the reaction SiH2Cl2* → SiHCl2* + H* on Si-terminated C54-TiSi2(111) precovered with 3.7 N(CH3)2 per nm², 1.36 nm² cell | r2SCAN+rVV10//rev-vdW-DF2 (remark: the same calculation in rev-vdW-DF2 missed its lab check on clean surfaces' barriers; the layer rearranges into a higher form than its reference, and a lower one may exist; any barrier to entering the layer is left out) | transition-state energy referenced to the vapor-phase reactant 0.08 eV
In-Zn-O in the amorphous phase (In:Zn at. ratio 5:1), O atom (of a hydroxyl; neighbours In at 2.24 Å (which has 6 O), In at 2.30 Å (6 O), In at 2.32 Å (5 O); H at 0.973 Å; 0.97 Å from the defect) at interstitial H (charge -1; as a hydroxyl; nearest metals In at 2.6 Å, In at 3.0 Å, In at 3.0 Å, In at 3.3 Å and In at 3.3 Å) | LAK ΔSCF on r2SCAN geometries (remark: a learned potential made the glass; the structure isn't a minimum in HSE06; it may ionize in a larger cell; metals trap two of the electrons, and in HSE06 such forms are almost never as stable as charge +1; includes a lasting rearrangement of the glass; without the cell's charged background, about 0.2 eV higher per unit of positive charge) | O 1s core-level shift (CLS) from the mean O binding energy in the pristine film 2.03 eV